First-principles data

* triclinic MnV2S4 (space group P-1): HSE12 (remark: not the ground state) maximum local spin moment 3.885 μB
* beta-GaS (space group P63/mmc): HSE06+D3 (remark: without LO-TO splitting) highest-frequency Γ mode without LO–TO splitting 370 1/cm; vs observed: highest zone-centre phonon 360.6 cm⁻¹ (β, single crystal, 298 K, A1g, highest Raman-active mode, Raman scattering)
* AlSc2In3N6 (space group P3m1): r²SCAN (remark: without LO-TO splitting) highest-frequency Γ mode without LO–TO splitting 671 1/cm
* tetragonal PdRh2Zn (space group I-4m2): HSE density of states within about 0.2 eV of the Fermi energy 0.446 states/eV per atom, mean Fermi speed 3.412 10⁵ m/s
* Sn5GeSi4C2 (space group Cm), -2% biaxial strain in the (001) plane: r²SCAN lowest Γ-point phonon frequency excluding acoustic modes (imaginary reported as negative) 59.32 1/cm
* rhombohedral InBNAs (space group R3m): PET-OMat-S (machine-learned potential) lowest Γ-point phonon frequency excluding acoustic modes (imaginary reported as negative) 96.12 1/cm
* rhombohedral KRb3SeTe (space group R3m): mBEEF E_mix (ref. Rb4SeTe and K4SeTe, both R-3m) 10.80 meV per atom
* tetragonal Rb2CuF5 (space group P4/mmm): r²SCAN (remark: not the ground state) net magnetization 0.25 μB per atom
* cubic NaMgSb (space group F-43m): CAM-B3LYP calculated smallest direct gap 4.259 eV
* elpasolite (NaK2AlF6): r²SCAN ΔEf -3.47 eV atom⁻¹
* tetragonal VW2MoSi8 (space group P4/mmm): PET-OMat-S (machine-learned potential) polycrystalline shear modulus in the Voigt-Reuss-Hill approximation 153.8 GPa, aggregate Young's modulus Y (VRH) 366.9 GPa, C11 338.1 GPa, C12 142.7 GPa, C13 100.5 GPa, C33 433.3 GPa
* two-layer pseudowollastonite (calcium metasilicate) (space group C2/c), biaxial ε∥ = +2%, (001) plane: revPBE0 calculated smallest direct gap 7.448 eV
* tetragonal MgHgTe2 (space group I-42d): r²SCAN (remark: doubtful) ε(0) 13.2
* tetragonal ScCuMnGe2 (space group I-4m2), using the YCuMnGe2 cell parameters: r²SCAN density of states within about 0.2 eV of the Fermi energy 0.454 states/eV per atom, spin polarisation of the electronic states near the Fermi level -34.75 %, maximum local spin moment 3.684 μB
* rhombohedral TiSi4C5 (space group R3m): LDA (remark: doubtful: it includes the strain energy of another functional's geometry) ΔEf -0.17 eV atom⁻¹
* monoclinic Ba2Ca2SiGeTe8 (space group Pm): evGW0@r2SCAN calculated band-gap energy 1.67 eV